Simulation summary

Co2PtNiAl2(110) surface (P4mm), t_film = 7.9 Å | vdW-DF2 | magnetic moment per atom 0.27 μB/atom